Calculated properties

r2SCAN meta-GGA run on LiAgZnSiO4 in Pc finished: ΔEf = -2.0 eV per atom
r2SCAN meta-GGA run on Pr3Tm2Ru2 in C2/c finished: ΔEf = -0.3 eV per atom